gas-phase ion-pair formation e⁻ + SiMe(NH2) → Si(NH2)⁺ + CH3⁻ + e⁻
functional: r2SCAN-D4//ωB97X-D3(BJ)
remark: not checked against measurements
thermochemical threshold energy at 0 K: 10.01 eV

SnCl + H⁻ channel of DEA to gaseous SnHCl
functional: r2SCAN-D4//ωB97X-D3(BJ)
remark: not checked against measurements
thermochemical threshold energy at 0 K: 1.78 eV

the gas-phase dissociative electron attachment e⁻ + OsS2 → OsS + S⁻
functional: CCSD(T)//ωB97X-D3(BJ)
remark: not checked against measurements; some of this molecule's thresholds have a large triples correction
thermochemical threshold energy at 0 K: 2.87 eV

gas-phase dissociative electron attachment e⁻ + Ga(acac)2 → Ga(acac) + acac⁻, acac: acetylacetonato
functional: PBE0-D3(BJ)//ωB97X-D3(BJ)
remark: not checked against measurements
thermochemical threshold energy at 0 K: -0.70 eV

dissociative electron ionisation of an isolated RhF3 molecule giving neutral RhF2, F⁺ and 2 outgoing electrons
functional: r2SCAN-D4//ωB97X-D3(BJ)
remark: not checked against measurements
thermochemical threshold energy at 0 K: 20.62 eV

the gas-phase ion-pair formation e⁻ + MgBr(NH2) → Mg(NH2)⁺ + Br⁻ + e⁻
functional: r2SCAN-D4//ωB97X-D3(BJ)
remark: not checked against measurements
thermochemical threshold energy at 0 K: 8.06 eV

the gas-phase ion-pair formation e⁻ + SiF(NMe2)3 → SiF(NMe2)2⁺ + NMe2⁻ + e⁻
functional: ωB97M-V//ωB97X-D3(BJ)
remark: not checked against measurements
thermochemical threshold energy at 0 K: 9.70 eV

gas-phase dissociative ionization e⁻ + RuCp(SiH3)(CO) → RuCp(SiH3) + CO⁺ + 2 e⁻
functional: ωB97M-V//ωB97X-D3(BJ)
remark: not checked against measurements
thermochemical threshold energy at 0 K: 16.86 eV

gas-phase ion-pair formation e⁻ + ZnMe2(PH3) → ZnMe(PH3)⁺ + CH3⁻ + e⁻
functional: r2SCAN-D4//ωB97X-D3(BJ)
remark: not checked against measurements
thermochemical threshold energy at 0 K: 8.41 eV

gas-phase dissociative ionization e⁻ + Ga(NMe3) → Ga⁺ + NMe3 + 2 e⁻
functional: PBE0-D3(BJ)//ωB97X-D3(BJ)
remark: not checked against measurements
thermochemical threshold energy at 0 K: 6.59 eV

gas-phase dissociative electron attachment e⁻ + InH(OMe) → In(OMe) + H⁻
functional: CCSD(T)//ωB97X-D3(BJ)
remark: not checked against measurements
thermochemical threshold energy at 0 K: 0.09 eV

e + CH2F → F + CH2+ + 2e (dissociative ionization, gas phase)
functional: B2GP-PLYP-D3(BJ)//ωB97X-D3(BJ)
remark: not checked against measurements
thermochemical threshold energy at 0 K: 15.34 eV

H-loss channel forming HOPO2OH⁻ in DEA to gaseous H3PO4, parent molecule: phosphoric acid
functional: CCSD(T)//ωB97X-D3(BJ)
remark: not checked against measurements
thermochemical threshold energy at 0 K: 0.59 eV

e + MoO2Cl2(OH2) → Cl + MoO2Cl(OH2)+ + 2e (dissociative ionization, gas phase)
functional: r2SCAN-D4//ωB97X-D3(BJ)
remark: not checked against measurements
thermochemical threshold energy at 0 K: 11.35 eV

the gas-phase dissociative ionization e⁻ + AlH3(PH3) → AlH3⁺ + PH3 + 2 e⁻
functional: B2GP-PLYP-D3(BJ)//ωB97X-D3(BJ)
remark: not checked against measurements
thermochemical threshold energy at 0 K: 10.91 eV

SnHBr + H⁻ channel of DEA to gaseous SnH2Br
functional: B2GP-PLYP-D3(BJ)//ωB97X-D3(BJ)
remark: not checked against measurements
thermochemical threshold energy at 0 K: 0.96 eV